DFT results

formula, case, theory, remark, Gibbs energy of activation at 25 °C taken as the largest increase from the reactants or any preceding minimum [kJ mol⁻¹], log10 of the Eyring rate constant per bond (s⁻¹) in pure water at 25 °C
the aqueous cleavage of the Si-F bond of Si(SiH3)3-F (a cluster model of silicon after a halogen's etch) by water, "1 further explicit water, in pure water, direct path with no adduct", ωB97M-V/C-PCM//B3LYP-D4, this method missed its lab check, 104.0, -5.4